DFT results

Compound & Space group & System & measured & Theory & Remark & Result \\
\hline
potassium monofluorophosphate (K2PO3F) & Pnma & +2.4% uniaxial strain along [100] & - & PET-OMat-S (machine-learned potential) & - & strain energy 0.808 meV per atom; uniaxial stress (+ tensile, − compressive) 0.597 GPa \\
alpha-tin selenide & - & - & hole mass 0.15 m_e (orthorhombic, density-of-states) & rev-vdW-DF2 & doubtful: the k-points may have missed a band edge, or a crossing of bands & reciprocal of the direction-averaged inverse hole effective mass 0.274 mₑ \\
Ag2TmY & Fm-3m & +0.75% biaxial strain in the (111) plane & - & PBE & - & unit-cell edge length a 7.320 angstrom; ρ_calc 8.022 g/cm³; average nearest-neighbor distance 3.144 angstrom; minimum first-shell distance around Y 3.143 angstrom; longest Y bond length in the first coordination shell 3.178 angstrom; perpendicular strain ε⊥ along the (111) normal -0.468 % \\
B6O & R-3m & +1.6% uniaxial strain along [1-100], other dimensions held & - & PBEsol & without LO-TO splitting & highest phonon wavenumber at q = 0 (without LO–TO splitting) 1132 cm⁻¹ \\
Pt3Sn2Zn3 & Pm & -0.8% uniaxial strain along [010] & - & PBE & - & mean atomic volume 19 Å3/atom \\
Co6FePt & P4/mmm & - & - & LDA & - & near-Fermi-level density of states (DOS, window half-width ≈ 0.2 eV) 1.378 states/eV per atom; spin polarisation near the Fermi level -40.08 %; max. atomic spin moment ms 2.388 μB \\
cesium silver indium chloride double perovskite & - & - & - & HSE06@PBE & - & computed minimum direct band gap 2.378 eV \\
Sn2SbAuTe5 & P3m1 & on the lattice of Ge2SbAuTe5 & - & SCAN & - & near-Fermi-level density of states (DOS, window half-width ≈ 0.2 eV) 0.510 states/eV per atom \\
FeCoNi & Pmm2 & - & - & PBE & doubtful: it includes the strain energy of another functional's geometry & ΔEf 0.0 eV/atom \\
NiBr2 & - & sheet, +2% uniaxial strain in its plane, at right angles to a shortest lattice vector, other dimensions held & - & PBE & - & E_vac − E_VBM 5.9 eV \\
CdNa2Pb & F-43m & - & - & revPBE & - & ΔEf -0.2 eV/atom \\
CeB6 & Pm-3m & +0.5% uniaxial strain along [111] & - & PBE & - & net magnetic moment μ 0.1 Bohr magnetons per atom \\
Hg2SeTe & R3m & - & - & SevenNet-l3i5 (machine-learned potential) & without LO-TO splitting & highest phonon wavenumber at q = 0 (without LO–TO splitting) 150 cm⁻¹ \\
HfS4Sn & Cmmm & +0.75% uniaxial strain along [100] & - & PBEsol & - & computed Eg 0.0 eV \\
In2NbO8Sb & Cm & - & - & PBEsol & - & ΔEf -1.8 eV/atom \\
BiSbV3 & R-3m & - & - & LDA & - & near-Fermi-level density of states (DOS, window half-width ≈ 0.2 eV) 1.066 states/eV per atom \\
CoFeSi4 & R-3m & -1.2% uniaxial strain along [1-100] & - & PBEsol & - & mean transverse normal strain 0.471 % \\
K2CdSiSe4 & I-4 & +1.5% uniaxial strain along [110], other dimensions held & - & PET-OMAD-S (machine-learned potential) & - & lowest zone-centre optic mode frequency (negative when imaginary) 31.78 cm⁻¹ \\
BaCd & Pm-3m & - & - & CHGNet 0.3.0 (machine-learned potential) & - & mean atomic volume 40 Å3/atom \\
lead(II) oxide (PbO) & - & 2D sheet, +0.5% biaxial strain in its plane & - & PBE & - & E_vac − E_VBM 4.1 eV \\
Rb4CuNiF8 & I4/mcm & - & - & r2SCAN & - & net magnetic moment μ 0.2 Bohr magnetons per atom \\
AlLiN4Si2 & I-4 & - & - & PBE & - & unit-cell edge length a 4.361 angstrom; c lattice constant 8.259 angstrom; ρ_calc 3.090 g/cm³; average nearest-neighbor distance 1.807 angstrom \\
CoNiZnF6 & P42nm & - & - & PBE+U & - & ΔEf -2.4 eV/atom \\
Al3N4Ti & P-43m & - & - & PET-MAD-S 1.6 (machine-learned potential) & - & ΔEf -1.5 eV/atom \\